Simulation summary

free-standing brookite TiO2(010) slab with 7 cation layers, bare slab, Miller indices for a 9.2 × 5.4 × 5.1 Å cell / PBEsol on r2SCAN+rVV10 geometries (remark: not checked against measurements) / E_surf (mean of both faces): 0.9 J m⁻² / absolute value of the vacuum-level discontinuity across the film: 0.01 eV
cubic cobalt disilicide (CoSi2) (Fm-3m), (331) slab, outer planes as cut: Si/Si/Co/Si at depths of 0.0/0.6/0.9/1.2 Å / RPBE//rev-vdW-DF2 (remark: not checked against measurements) / E_surf (at mid-range chemical potentials): 1.7 J m⁻²